Within PBE0-D3(BJ)/SMD//B3LYP-D4 with no outer waters, the aqueous conversion of [Ta(C4H5NO4)(OH)3] (distorted octahedral, singlet, ligand bound by 1 amine N and 2 carboxyl O) to [Ta(C4H6NO4)(OH)4] (octahedral, singlet, ligand bound by 2 carboxyl O, protonated at amine N) (balanced by liquid water; ligand, in any protonation state: L-aspartate) (remark: not checked against measurements) is found to have a standard Gibbs energy change at 25 °C of 19.6 kJ/mol. the aqueous conversion of [Ta(NO2)(OH)4(H2O)] (distorted octahedral, singlet, ligand bound by 1 O) to [Ta(NO2)(OH)4(H2O)] (pentagonal bipyramidal, singlet, ligand bound by 2 O) (ligand, in any protonation state: nitrite) was studied in PBE0-D3(BJ)/SMD//B3LYP-D4 with no outer waters (remark: not checked against measurements), where its standard Gibbs energy change at 25 °C equals 9.3 kJ/mol. the aqueous conversion of [Fe(C6H5O7)(H2O)3]⁻ (octahedral, quintet, ligand bound by 1 alcohol OH and 2 carboxyl O, protonated at coordinated alcohol O) to [Fe(C6H5O7)(H2O)2]⁻ (trigonal bipyramidal, quintet, ligand bound by 1 alcohol OH and 2 carboxyl O, protonated at coordinated alcohol O) (balanced by liquid water; ligand, in any protonation state: citrate) was studied in ωB97M-V/SMD//B3LYP-D4 with no outer waters (remark: not checked against measurements), where its standard Gibbs energy change at 25 °C equals 16.8 kJ/mol. the aqueous conversion of [La(C4H4O6)(H2O)7]⁺ (capped square antiprismatic, singlet, ligand bound by 2 carboxyl O, protonated at alcohol O ×2) to [La(C4H4O6)(H2O)6]⁺ (dodecahedral, singlet, ligand bound by 2 carboxyl O, protonated at alcohol O ×2) (balanced by liquid water; ligand, in any protonation state: L-tartrate) was studied in LC-ωPBE-D3(BJ)/SMD//B3LYP-D4 with no outer waters (remark: not checked against measurements), where its standard Gibbs energy change at 25 °C equals -11.3 kJ/mol. Within LC-ωPBE-D3(BJ)/SMD//B3LYP-D4 with no outer waters, the aqueous conversion of [Si(C3H3O4)(OH)3] (tetrahedral, singlet, ligand bound by 1 carboxyl O, protonated at carboxyl O) to [Si(C3H2O4)(OH)2] (tetrahedral, singlet, ligand bound by 2 carboxyl O) (balanced by liquid water; ligand, in any protonation state: malonate) (remark: not checked against measurements) is found to have a standard Gibbs energy change at 25 °C of 10.7 kJ/mol. the aqueous conversion of [Cu(C3H6NO2)(H2O)] (T-shaped, singlet, ligand bound by 1 amine N and 1 carboxyl O) to [Cu(C3H6NO2)(H2O)3] (tetrahedral, singlet, ligand bound by 1 amine N) (balanced by liquid water; ligand, in any protonation state: β-alaninate) was studied in PBE0-D3(BJ)/SMD//B3LYP-D4 with no outer waters (remark: not checked against measurements), where its standard Gibbs energy change at 25 °C equals 18.5 kJ/mol. the aqueous conversion of [Cu(C4H4O6)(H2O)2]⁻ (roughly seesaw, singlet, ligand bound by 2 alcohol OH, protonated at coordinated alcohol O ×2) to [Cu(C4H4O6)(H2O)2]⁻ (seesaw, singlet, ligand bound by 1 alcohol OH and 1 carboxyl O, protonated at alcohol O and coordinated alcohol O) (ligand, in any protonation state: L-tartrate) was studied in ωB97M-V/SMD//B3LYP-D4 with no outer waters (remark: not checked against measurements), where its standard Gibbs energy change at 25 °C equals -2.3 kJ/mol. the aqueous conversion of [MnF(OH)(H2O)4] (octahedral, sextet) to [MnF(OH)(H2O)2] (tetrahedral, sextet) (reaction balanced with liquid water) was studied in PBE0-D3(BJ)/SMD//B3LYP-D4 with no outer waters (remark: not checked against measurements), where its standard Gibbs energy change at 25 °C equals -9.1 kJ/mol. Within PBE0-D3(BJ)/SMD//B3LYP-D4 with no outer waters, the aqueous conversion of [Mg(NH3)(OH)(H2O)4]⁺ (octahedral, singlet) to [Mg(NH3)(OH)(H2O)2]⁺ (tetrahedral, singlet) (balanced by liquid water) (remark: not checked against measurements) is found to have a standard Gibbs energy change at 25 °C of 12.8 kJ/mol. Within ωB97M-V/SMD//B3LYP-D4 with no outer waters, the aqueous conversion of [ZnF2(OH)(H2O)]⁻ (tetrahedral, singlet) to [ZnF2(OH)]⁻ (trigonal planar, singlet) (reaction balanced with liquid water) (remark: not checked against measurements) is found to have a standard Gibbs energy change at 25 °C of 16.6 kJ/mol. Within ωB97M-V/SMD//B3LYP-D4 with no outer waters, the aqueous conversion of [BiF(H2O)7]²⁺ (dodecahedral, singlet) to [BiF(H2O)5]²⁺ (pentagonal pyramidal, singlet) (balanced by liquid water) (remark: not checked against measurements) is found to have a standard Gibbs energy change at 25 °C of 7.2 kJ/mol. the aqueous conversion of [Zn(C4H4O5)(H2O)5] (octahedral, singlet, ligand bound by 1 carboxyl O, protonated at alcohol O) to [Zn(C4H4O5)(H2O)4] (octahedral, singlet, ligand bound by 2 carboxyl O, protonated at alcohol O) (balanced by liquid water; ligand, in any protonation state: L-malate) was studied in LC-ωPBE-D3(BJ)/SMD//B3LYP-D4 with no outer waters (remark: not checked against measurements), where its standard Gibbs energy change at 25 °C equals 5.0 kJ/mol. Within ωB97M-V/SMD//B3LYP-D4 with no outer waters, the aqueous conversion of [WO(C4H4O5)(OH)2] (distorted octahedral, singlet, ligand bound by 1 alcohol O and 2 carboxyl O, protonated at carboxyl O) to [WO(C4H4O5)(OH)2(H2O)] (octahedral, singlet, ligand bound by 1 alcohol O and 1 carboxyl O, protonated at carboxyl O) (balanced by liquid water; ligand, in any protonation state: L-malate) (remark: not checked against measurements) is found to have a standard Gibbs energy change at 25 °C of 6.4 kJ/mol. the aqueous conversion of [Mn(C2O4)(H2O)4] (octahedral, sextet, ligand bound by 2 carboxyl O) to [Mn(C2O4)(H2O)3] (trigonal bipyramidal, sextet, ligand bound by 2 carboxyl O) (balanced by liquid water; ligand, in any protonation state: oxalate) was studied in ωB97M-V/SMD//B3LYP-D4 with no outer waters (remark: not checked against measurements), where its standard Gibbs energy change at 25 °C equals 13.1 kJ/mol. the aqueous conversion of [Hg(NH2OH)(H2O)5]²⁺ (distorted octahedral, singlet, ligand bound by 1 amine N, protonated at O on N) to [Hg(NH2OH)(H2O)3]²⁺ (tetrahedral, singlet, ligand bound by 1 amine N, protonated at O on N) (balanced by liquid water; ligand, in any protonation state: hydroxylamine) was studied in ωB97M-V/SMD//B3LYP-D4 with no outer waters (remark: not checked against measurements), where its standard Gibbs energy change at 25 °C equals 5.2 kJ/mol. the aqueous conversion of [PbCl(OH)(H2O)2] (seesaw, singlet) to [PbCl(OH)] (bent, singlet) (reaction balanced with liquid water) was studied in r2SCAN-D4/SMD//B3LYP-D4 with no outer waters (remark: not checked against measurements), where its standard Gibbs energy change at 25 °C equals 5.4 kJ/mol. the aqueous conversion of [AlF3(H2O)3] (octahedral, singlet) to [AlF3(H2O)] (tetrahedral, singlet) (reaction balanced with liquid water) was studied in r2SCAN-D4/SMD//B3LYP-D4 with no outer waters (remark: not checked against measurements), where its standard Gibbs energy change at 25 °C equals 19.3 kJ/mol. the aqueous conversion of [Co(C2H8N2)2(H2O)2]²⁺ (octahedral, quartet, ligand bound by 4 amine N) to [Co(C2H8N2)2(H2O)2]²⁺ (octahedral, doublet, ligand bound by 4 amine N) (ligand, in any protonation state: ethylenediamine) was studied in ωB97M-V/SMD//B3LYP-D4 with 12 explicit outer waters and a learned potential's vibrations (remark: not checked against measurements; unsure by about 10 kJ/mol), where its standard Gibbs energy change at 25 °C equals 7.0 kJ/mol. Within ωB97M-V/SMD//B3LYP-D4 with 12 explicit outer waters and a learned potential's vibrations, the aqueous conversion of [Cu(C3H2O4)2(H2O)]²⁻ (square pyramidal, doublet, ligand bound by 4 carboxyl O) to [Cu(C3H2O4)2(H2O)2]²⁻ (octahedral, doublet, ligand bound by 4 carboxyl O) (balanced by liquid water; ligand, in any protonation state: malonate) (remark: not checked against measurements; unsure by about 10 kJ/mol) is found to have a standard Gibbs energy change at 25 °C of 10.0 kJ/mol. the aqueous conversion of [Y(HO2)2(OH)(H2O)3] (distorted dodecahedral, singlet, ligand bound by 2 O and 2 OH, protonated at coordinated O ×2) to [Y(HO2)2(OH)(H2O)5] (capped square antiprismatic, singlet, ligand bound by 2 O and 1 OH, protonated at O and coordinated O) (balanced by liquid water; ligand, in any protonation state: peroxide) was studied in PBE0-D3(BJ)/SMD//B3LYP-D4 with no outer waters (remark: not checked against measurements), where its standard Gibbs energy change at 25 °C equals 27.8 kJ/mol. Within r2SCAN-D4/SMD//B3LYP-D4 with no outer waters, the aqueous conversion of [Cu(H2PO4)(H2O)3] (roughly tetrahedral, singlet, ligand bound by 1 phosphoryl O, protonated at phosphoryl O ×2) to [Cu(H2PO4)(H2O)2] (T-shaped, singlet, ligand bound by 1 phosphoryl O, protonated at phosphoryl O ×2) (balanced by liquid water; ligand, in any protonation state: phosphate) (remark: not checked against measurements) is found to have a standard Gibbs energy change at 25 °C of -11.2 kJ/mol. Within ωB97M-V/SMD//B3LYP-D4 with 12 explicit outer waters and a learned potential's vibrations, the aqueous conversion of [Pb(H2O)6]²⁺ (pentagonal pyramidal, singlet) to [Pb(H2O)5]²⁺ (square pyramidal, singlet) (balanced by liquid water) (remark: not checked against measurements; unsure by about 10 kJ/mol) is found to have a standard Gibbs energy change at 25 °C of 2.0 kJ/mol. Within ωB97M-V/SMD//B3LYP-D4 with 12 explicit outer waters and a learned potential's vibrations, the aqueous conversion of [Hf(C3H2O4)2(H2O)3] (capped trigonal prismatic, singlet, ligand bound by 4 carboxyl O) to [Hf(C3H2O4)(C3H3O4)(OH)(H2O)2] (pentagonal bipyramidal, singlet, ligand bound by 4 carboxyl O, protonated at carboxyl O) (balanced by liquid water; ligand, in any protonation state: malonate) (remark: not checked against measurements; unsure by about 10 kJ/mol) is found to have a standard Gibbs energy change at 25 °C of 47.0 kJ/mol. the aqueous conversion of [Sr(OH)2(H2O)6] (distorted square antiprismatic, singlet) to [Sr(OH)2(H2O)4] (trigonal prismatic, singlet) (balanced by liquid water) was studied in ωB97M-V/SMD//B3LYP-D4 with no outer waters (remark: not checked against measurements), where its standard Gibbs energy change at 25 °C equals 11.9 kJ/mol.